crystal; space group; system; method; result
K1 P1 Sn1; P63/mmc, #194; -; r²SCAN; DOS near E_F (about ±0.2 eV) 0.549 states/eV per atom
cubic InP; F-43m, #216; +2% biaxial strain in the (110) plane, other dimensions held; Vashishta (force field); "strain-induced change in total energy 9.931 meV atom⁻¹; half-trace of the in-plane stress tensor (compression negative) 2.996 GPa"
ordered Mg0.5Zn0.5O; P3m1, #156; -0.75% biaxial strain in the (0001) plane; GGA-PBEsol; compression modulus 137 GPa
Ba4 Cl5 F3; P-43m, #215; -; PET-OMAD-S (machine-learned potential); mean atomic volume 27.8 Å^3/atom